Computed values

Zn<sub>2</sub>HgSe<sub>3</sub> [#9] | r2SCAN meta-GGA | bulk elastic modulus 60 GPa
Lu<sub>3</sub>As<sub>2</sub>Se [#71] | r2SCAN+rVV10 | mass per unit volume 9.35 g/cm³ | formation energy with respect to competing phases -7 meV per atom | E<sub>coh</sub> 5.59 eV/atom | electronic DOS g(E<sub>F</sub>) 0.23 per eV per atom
K<sub>2</sub>Se<sub>5</sub> [#12] | an independent-particle absorption spectrum (r2SCAN+rVV10, shifted to HSE06's gap) | Δn(ω→0) in the IPA 0.553 | variation of the optical absorption onset with polarisation 0.03 eV | n(0) (IPA) 3.00 | ion-clamped dielectric constant within the independent-particle approximation (IPA) 9.00 | maximum theoretical power conversion efficiency (PCE) of a solar absorber layer 100 nm thick 18.4 % | calculated absorption onset relative to the band gap 0.41 eV
CuGe<sub>3</sub>SbSe<sub>5</sub> [#156], wavelength: 248 | HSE06 hybrid DFT | index of refraction at λ = 248 nm (HSE06) 1.08 | birefringence Δn (λ = 248 nm, HSE06 bands) 0.059
TiO<sub>2</sub> [#10] | r2SCAN meta-GGA | mass per unit volume 3.46 g/cm³ | formation energy with respect to competing phases 66 meV per atom | E<sub>coh</sub> 6.72 eV/atom; vs experiment: TiO2 (phase not stated): density 4.2 g/cm³ (300 K), cohesive energy 6.59 eV per atom (atomization enthalpy at 298 K, from measured heats, thermochemical cycle)
Te<sub>3</sub>Se [#5] | r2SCAN+rVV10 | bulk elastic modulus 23 GPa
Rb2Cu2TiTe4 [P42/mcm] | r2SCAN+rVV10 | bulk elastic modulus 29 GPa
Bi<sub>3</sub>As<sub>5</sub>O<sub>12</sub> [#1] | r2SCAN+D4 | static dielectric constant κ 13.1
Li4ThTe4 [P-3m1] | r2SCAN+D4 | mass per unit volume 4.93 g/cm³ | formation energy with respect to competing phases 74 meV per atom
FeTe<sub>2</sub>(211) [#205] | r2SCAN meta-GGA | work function 4.96 eV
ThNd<sub>7</sub>B<sub>48</sub> [#139] | r2SCAN, from the optical spectrum | free-carrier plasma frequency ω<sub>p</sub> 5.29 eV
InCu<sub>2</sub>SeS<sub>2</sub> [#9] | r2SCAN meta-GGA | magnetic moment per atom 0.00 Bohr magnetons per atom